DFT results

formula & space group & method & remark & mixing energy relative to Sn$_3$Si$_5$ and Ge$_3$Si$_5$ in the Pm structure [meV atom⁻¹] \\
\hline
monoclinic Sn$_2$GeSi$_5$ & Pm, monoclinic & GGA-PBEsol & doubtful: it includes the strain energy of another functional's geometry & 7.313 \\